At the r²SCAN+rVV10 level, a shorted capacitor of polar (Pca21) Hf0.5Zr0.5O2 (001) between Ta-ended TaN(111) electrodes (8 cation planes thick, ordered alloy, rock-salt TaN strained to fit the film, abrupt single-domain model, polarization counted from cubic fluorite, with 1/2 O removed for each outermost cation at its top interface, polarized away from the top interface, planes counted from the interface that the polarization points away from) (remark: not checked against measurements; an electrode reconstructed) shows a PDOS of cation plane 7 at the Fermi level of 0.0080 per eV per cation and a PDOS of cation plane 8 at the Fermi level of 0.19 per eV per cation. At the r²SCAN+rVV10 level, an MFM capacitor at V = 0 (film: Pca21 HfO<sub>2</sub> (001), both electrodes: Mo (110)) (8 cation planes thick, bcc Mo strained to fit the film, abrupt single-domain model, polarization counted from cubic fluorite, with 1 O removed for each outermost cation at its top interface, polarized away from the top interface, planes counted from the interface that the polarization points away from) (remark: not checked against measurements) shows a PDOS of cation plane 7 at the Fermi level of 0.0075 per eV per cation and a PDOS of cation plane 8 at the Fermi level of 0.21 per eV per cation. At the r²SCAN+rVV10 level, an MFM capacitor at V = 0 (film: Pca21 Hf<sub>0.5</sub>Zr<sub>0.5</sub>O<sub>2</sub> (001), both electrodes: W (110)) (8-cation-layer film, cation-ordered, strained bcc W electrodes matching the film, abrupt single domain, cubic fluorite taken as zero polarization, P pointing from bottom interface to top, one H added between cation planes 2 and 3 from the bottom, 1 per 79 Å², charge-neutral cell, counting starts at the interface P points away from) (remark: not checked against measurements) shows a PDOS of cation plane 7 at the Fermi level of 0.0081 per eV per cation and a PDOS of cation plane 8 at the Fermi level of 0.21 per eV per cation.